DFT results

crystal & space group & case & method & result \\
\hline
orthorhombic NbMo$_2$Si$_6$ & C222, no. 21 & -1% biaxial strain in the (001) plane & DFT (PBEsol) & lowest optical phonon at the zone centre (negative if imaginary) 178.0 cm⁻¹ \\
InGaB2N4 & I-42m & +0.8% biaxial strain in the (110) plane & vdW-DF2 & energy relative to the unstrained cell 1.654 meV/atom; mean in-plane stress, positive in tension 3.542 GPa \\